Task: estimate the r2SCAN+rVV10 result for Ba3S4I2 (space group C2/c).
Answer: E_f -1.9 eV/atom

Q: What does r2SCAN+U give for KBe2CrF8 (potassium beryllium chromium fluoride) (space group R-3)?
A: The E_f is -3.3 eV/atom.

Task: estimate the r2SCAN result for Pd2Au3Zn4 (space group C2/m).
Answer: E_f -0.4 eV/atom

Q: What does r2SCAN give for Ba2Rh12Si7 (barium rhodium silicide) (space group P-6)?
A: The E_f is -0.8 eV/atom.

Q: What does r2SCAN+U+rVV10 give for MnCO7S (space group P21/m)?
A: The E_f is -1.4 eV/atom.

Q: What does r2SCAN give for SnHfCaBaO6 (space group F-43m)?
A: The E_f is -3.0 eV/atom.

Q: What does r2SCAN+rVV10 give for RaPb3Se4 (radium lead selenide) (space group Cmmm)?
A: The E_f is -1.0 eV/atom.

Q: What does r2SCAN+rVV10 give for BaSr2S3 (barium strontium sulfide) (space group Immm)?
A: The E_f is -2.5 eV/atom.

Task: estimate the r2SCAN+rVV10 result for Rb3Ce2UTe6 (rubidium cerium uranium telluride) (space group C2/m).
Answer: E_f -1.5 eV/atom

Task: estimate the r2SCAN result for TlCuB2F8 (space group R-3).
Answer: E_f -2.6 eV/atom

When Ca2Mg5Si8O24H2 (C2/m) is measured, the formation enthalpy is -12314 kJ/mol (tremolite, 298 K, assessed database value).
Task: estimate the r2SCAN result for Ca2Mg5Si8O24H2 (space group C2/m).
Answer: E_f -3.0 eV/atom

Task: estimate the r2SCAN+rVV10 result for Nb2IrS6 (niobium iridium sulfide) (space group C2/m).
Answer: E_f -0.9 eV/atom

Task: estimate the r2SCAN result for ordered Mg7Ga0.5Al0.5 (space group Amm2).
Answer: E_f 0.0 eV/atom

Task: estimate the r2SCAN result for CaAg2O4 (calcium silver oxide) (space group Pbcm).
Answer: E_f -1.1 eV/atom

Q: What does r2SCAN+rVV10 give for La2AuSb (lanthanum gold antimonide) (space group Cmcm)?
A: The E_f is -1.1 eV/atom.

Q: What does r2SCAN give for intermetallic SrPd2Sn4 (space group Pnma)?
A: The E_f is -0.5 eV/atom.

Task: estimate the r2SCAN+U result for CrCs2H4F10 (space group P21/c).
Answer: E_f -2.4 eV/atom

Task: estimate the r2SCAN result for intermetallic Mg2ZrRh4Ga (space group P4/mmm).
Answer: E_f -0.8 eV/atom

Task: estimate the r2SCAN+rVV10 result for NaGaTeS (space group I212121).
Answer: E_f -0.9 eV/atom

Task: estimate the r2SCAN result for zirconium tungstomolybdate (space group R3).
Answer: E_f -2.6 eV/atom

Task: estimate the r2SCAN+rVV10 result for Cs2Sc2ZrTe6 (space group C2/m).
Answer: E_f -1.4 eV/atom

Task: estimate the r2SCAN+U result for Sr2Mn2CmO7 (space group I4mm).
Answer: E_f -2.8 eV/atom

Task: estimate the r2SCAN+rVV10 result for CsPmMgTe3 (space group P21/m).
Answer: E_f -1.5 eV/atom

Task: estimate the r2SCAN result for BaCu2Si3 (space group Cmcm).
Answer: E_f -0.2 eV/atom